DFT results

Task: estimate the r2SCAN+rVV10 result for a neutral Al atom on Ga's site in clean GaAs(001)-c(4×4)β, strained by −3.0% in its plane (surface supercell of 1.20 nm²).
Answer: bond length averaged over all bonds from a third-atomic-layer Al atom to the host lattice 2.46 angstrom, mean length of the Al atom's bonds to the host in the fifth atomic layer 2.42 angstrom, mean length of the Al atom's bonds to the host (in the seventh atomic layer) 2.43 Å and mean Al–host bond length in the ninth atomic layer 2.42 angstrom

Task: estimate the RPBE ΔSCF on r2SCAN+rVV10 geometries result for an Al atom (bonded to 3 H and N, and to 3 Ru of the surface) of intact adsorbed AlH3(NMe3) on Ru(0001), with a full layer of H in fcc hollows (coverage 0.99 per nm²) (remark: not checked against measurements).
Answer: core-level Al 2p3/2 binding-energy shift (relative to Al bonded to 3 H and N in gaseous AlH3(NMe3), after adding the adsorbate-free surface's work function) -0.46 eV

Q: What does r2SCAN with HSE06 band edges give for Er at the Sc position in ordered Sc<sub>0.125</sub>Al<sub>0.875</sub>N (Cm) (ordered alloy, Δμ_Er = 0 eV and Δμ_Sc = 0 eV relative to the elemental phases) (remark: the guest's 4f shell is frozen; not checked against measurements)?
A: The formation energy at the VBM for charge state 0 is 1.29 eV, the formation energy at the VBM for charge state -1 is 6.87 eV, the formation energy at the VBM for charge state -2 is 12.71 eV and the midgap formation energy is 1.29 eV.

Task: estimate the r2SCAN meta-GGA result for metastable RuAl(110)/O-terminated α-quartz SiO<sub>2</sub>(0001) coincidence interface with W substituting for Al (solute on an Al site 2.8 Å from the interface, one per 1.26 nm², 10:6 cell match, 0° rotation, SiO<sub>2</sub> strain 1.1% and -1%) (remark: not checked against measurements; an idealized interface, with no sites tried inside the SiO2; the partner has distorted; the clean interface may be only metastable; may not be fully relaxed; the host has moments that may be an artifact; the interface was relaxed in a higher electronic state).
Answer: segregation energy relative to a substitutional site in bulk RuAl (negative = favorable segregation) 0.74 eV

Q: What does HSE06 hybrid DFT give for Li on Al's site in InAl3P4 (P-43m) (an ordered alloy) (remark: a charge may not be stable; the host's gap may be too narrow)?
A: The transition level (4+/2+) above E<sub>v</sub> is 0.19 eV and the transition level (4+/2+) below E<sub>c</sub> is 2.22 eV.

Task: estimate the rev-vdW-DF2 result for the band of the umbrella of SiH3 bonded to Si (2 modes per cell) at the reacting site after the step Si2H6(g) → SiH3* + SiH3* (at two neighbouring top atoms (bare Si and bare Si)) on otherwise H-covered Si(111) (1.2 nm² cell) (remark: the product may have lower forms).
Answer: intensity-weighted mean harmonic frequency 842 1/cm

Q: What does HSE06 hybrid DFT give for Ge at the Sb position in ordered Ga<sub>0.5</sub>Al<sub>0.5</sub>Sb (P-4m2) (ordered alloy, chemical potentials referenced to the elemental phases) (remark: not checked against measurements)?
A: The midgap formation energy is 0.58 eV, the lowest-formation-energy charge state at midgap is -1 e and the formation energy at the VBM for charge state -1 is 1.12 eV.

Q: What does PBEsol + non-self-consistent spin-orbit coupling on rescaled r2SCAN geometries give for a free-standing [10-10] nanowire (d = 0.97 nm) of Si2 Ta1 (P6<sub>2</sub>22) (42 atoms/cell, cell formula Ta<sub>14</sub>Si<sub>28</sub>, 300 K, I ∥ wire axis) (remark: not checked against measurements; partly reconstructed from the ideal cut)?
A: The ballistic Landauer conductance at μ − E<sub>F</sub> = -0.2 eV is 1.90 G₀, the ballistic Landauer conductance at μ − E<sub>F</sub> = -0.1 eV is 2.45 G₀, the ballistic Landauer conductance at μ − E<sub>F</sub> = +0.1 eV is 2.68 G₀ and the ballistic Landauer conductance at μ − E<sub>F</sub> = +0.2 eV is 2.44 G₀.

Task: estimate the RPBE on r2SCAN geometries result for Cr on Ti's site in TiB2 (P6/mmm) (remark: not checked against measurements; may not be converged with the cell's size).
Answer: solution energy of Cr relative to bulk Cr and bulk Ti 2.48 eV

Task: estimate the HSE06 on r2SCAN geometries result for crystalline Si<sub>3</sub>Ge (P-4m2) with 7.5×10²⁰ cm⁻³ of V impurities at 2.08% Si-site occupancy (chemically ordered alloy, neutral supercell dopants, site coordinated by 2 Si + 2 Ge, host r2SCAN lattice constants, mm2 site symmetry, SOC neglected) (remark: not checked against measurements; another form is close in energy, and other methods may prefer it).
Answer: average energy of the spin-minority V d-derived level within the conduction band, referenced to the valence-band maximum 2.02 eV, minority-spin V d resonant band minimum in the conduction band relative to the VBM 1.41 eV, upper edge of the minority-spin V d resonance in the conduction band relative to the VBM 2.63 eV, filling of the minority-spin CB level with V d character 0.0 % and V site projection of the spin-minority V d-derived conduction-band state 41 %

Q: What does HSE06 hybrid DFT give for a complex of Si at the Zr position and Sr at the Zr position in monoclinic ZrO<sub>2</sub> (charge -1, spin 1/2, about C1 symmetry, nucleus: Zr with 7 O at 2.03 to 2.24 Å, 2.21 Å from the atom with the most spin) (remark: this charge is never the stable one)?
A: The C<sub>Q</sub>(⁹¹Zr) is 29.4 MHz, the η<sub>Q</sub> is 0.65, the atomic spin population (Voronoi partitioning) is -0.007 electrons, the local s-channel spin population (PAW-sphere projection) is -0.002 electrons, the PAW-sphere p spin population of the atom is -0.001 electrons and the d-orbital spin population in the atom's PAW sphere is -0.005 electrons.

Task: estimate the r2SCAN meta-GGA result for N on O's site in amorphous Ga-Zn oxide (Ga:Zn = 1:5) (at an O site originally bonded to Zn at 1.85 Å, Zn at 1.94 Å, Zn at 2.02 Å, Zn at 2.44 Å) (remark: a learned potential made the glass; not checked against measurements, and a related check on crystals missed; a single hole may be bound too weakly; one site in one model; includes a lasting rearrangement of the glass).
Answer: correlation energy U including structural relaxation 0.06 eV

Task: estimate the HSE06 ΔSCF on r2SCAN+rVV10 geometries result for an F atom (in CH3F4W; bonded to W; accepting an H bond from O; one of 4 alike) of the adsorbed product of the step O-WF5* + AlMe3 → O-WMeF4* + AlMe2F (earlier: WF6 binds at O-H and loses F as HF) on OH-terminated α-cristobalite SiO<sub>2</sub>(101) bearing 4.9 single Si–OH groups per square nanometer (0.61 nm⁻² coverage) (remark: not checked against measurements; the product may have lower forms).
Answer: F 1s binding energy shift relative to F bonded to W in gas-phase WF<sub>6</sub> -2.18 eV

Q: What does optB88-vdW//rev-vdW-DF2 give for the splitting of surface-bound Si<sub>2</sub>H<sub>6</sub> into surface-bound SiH<sub>3</sub>SiH<sub>2</sub> and H on the Co/Si-terminated (100) face of CoSi already carrying 13.7 adsorbed silicon atoms per square nanometer (A = 1.17 nm²) (remark: not checked against measurements)?
A: The reaction energy at infinite separation of the adsorbed species is -1.09 eV.

Task: estimate the r2SCAN+rVV10//rev-vdW-DF2 result for SiCl4 adsorbed on Si-terminated IrSi(011) (axes b < a < c) precovered with 2.5 CH2CHCH2 per nm² (1.57 nm² cell) (remark: the same calculation in rev-vdW-DF2 missed its lab check on clean surfaces).
Answer: adsorbate binding energy (negative = attractive) -0.43 eV and adsorption energy difference from the bare surface (positive if weaker) 0.09 eV

Q: What does ωB97M-V/SMD//B3LYP-D4 give for the first transition state in the aqueous cleavage of the Sn-O bond of Sn(OH)3-OSn(OH)2CH3 (a cluster model of a tin-oxo resist) by H3PO4 (3 further explicit waters, etchant at 1 mol/L, a path on which the metal first binds the new group; at this point: Sn-O forms)?
A: The Sn–O(leaving group) Wiberg bond index is 0.41.